{"formula": "trigonal Ge₃Si₇C₂", "sg": "P3m1", "case": "Sb_Ge (next to 1 Ge and 3 Si), sublattice concentration 1/12", "xc": "HSE06", "remark": "doubtful: it includes the strain energy of another functional's geometry", "substitution energy [eV]": 1.22}
{"formula": "bixbyite yttria", "case": "Au_Y (site 1 of 2), sublattice concentration 1/16", "xc": "MACE-MPA-0 (machine-learned potential)", "substitution energy [eV]": 10.01}
{"formula": "trigonal Hf₂ZrSiC₄", "sg": "P3m1", "case": "In_Si, sublattice concentration 1/4", "xc": "PBEsol", "remark": "doubtful", "substitution energy [eV]": 1.61}
{"formula": "Mg2Cd3Zn3S8", "sg": "Pm", "case": "Be substituting for Mg (site 2 of 2), 1 in 4", "xc": "r2SCAN+D3(BJ)-ATM", "calculated widest gap near the Fermi level [eV]": 2.300, "calculated gap between filled and empty levels [eV]": 2.300}
{"formula": "tetragonal LaZnRhGe₂(100)", "sg": "I4̄m2", "case": "t_film = 6.2 Å", "xc": "PBEsol", "density of states within about 0.2 eV of the Fermi level [states/eV per atom]": 0.682}
{"formula": "orthorhombic Sr₂Pt₂GaAl(110)", "sg": "Ibam", "case": "t_film = 11.4 Å", "xc": "BEEF-vdW", "remark": "doubtful: it includes the strain energy of another functional's geometry", "surface energy [J/m²]": 0.80}
{"formula": "monoclinic Rb₂IrO₂F₄(110)", "sg": "C2/m", "case": "t_film = 5.2 Å", "xc": "PBEsol", "density of states within about 0.2 eV of the Fermi level [states/eV per atom]": 0.589, "spin polarisation near the Fermi level [%]": 99.36, "largest spin moment on one atom [μB]": 0.336}
{"formula": "AsP5", "sg": "Cm", "case": "sheet, 3 layers", "xc": "r2SCAN+D3(BJ)", "remark": "doubtful", "electron affinity [eV]": 4.48}